Computed values

| compound | space group | system | functional | Drude plasma frequency [eV] |
|---|---|---|---|---|
| Mg2Ru2Ge | I4/mmm | - | r²SCAN, from the optical spectrum | 4.49 |
| CaYNi2As2 | No. 194 | - | r²SCAN, from the optical spectrum | 3.62 |
| Ca3Mg2Au2Te2 | R-3m | - | r²SCAN+rVV10, from the optical spectrum | 2.72 |
| Y2InGe2 | P4/mbm | - | r²SCAN, from the optical spectrum | 3.62 |
| LiYI3 | P6322 | - | r²SCAN+rVV10, from the optical spectrum | 2.32 |
| KZn4SnAs2 | No. 166 | wavelength: 633, thickness: 10 | PBEsol, from the optical spectrum | 3.77 |
| ordered Mg0.125Hg0.625Zn0.25 | No. 38 | - | r²SCAN, from the optical spectrum | 7.07 |
| TiTaMo3S10 | No. 8 | wavelength: 633, thickness: 10 | r²SCAN, from the optical spectrum | 0.83 |
| Ti3S4 | No. 176 | - | r²SCAN, from the optical spectrum | 1.84 |
| Lu3Si5 | P-62m | - | r²SCAN, from the optical spectrum | 3.77 |
| LiZnGa | Pnma | - | r²SCAN, from the optical spectrum | 5.92 |
| Ca3Au5 | No. 189 | wavelength: 633, thickness: 10 | PBEsol, from the optical spectrum | 5.02 |
| ordered SrMg1.5Hg0.5 | No. 166 | - | r²SCAN, from the optical spectrum | 4.65 |
| PbIn2Zr2S4 | No. 164 | wavelength: 633, thickness: 10 | PBEsol, from the optical spectrum | 4.92 |
| MoFeP2 | No. 194 | - | r²SCAN, from the optical spectrum | 3.18 |
| CaPd2Zn2 | I4/mmm | - | r²SCAN, from the optical spectrum | 5.31 |
| Lu2MgPd3 | No. 123 | wavelength: 633, thickness: 10 | PBEsol, from the optical spectrum | 5.97 |
| Ca2YS3 | No. 164 | - | r²SCAN, from the optical spectrum | 3.42 |
| KCu4S3 | No. 123 | wavelength: 2480, thickness: 10 | r²SCAN, from the optical spectrum | 2.23 |
| SrBi5 | No. 123 | - | r²SCAN, from the optical spectrum | 6.29 |
| TiPd2 | Immm | - | r²SCAN, from the optical spectrum | 4.38 |
| Ga4Al6Sn | No. 139 | wavelength: 633, thickness: 10 | PBE, from the optical spectrum | 9.45 |
| LiMg2In | No. 225 | - | r²SCAN, from the optical spectrum | 4.34 |
| SrBiI | No. 129 | - | r²SCAN+rVV10, from the optical spectrum | 5.06 |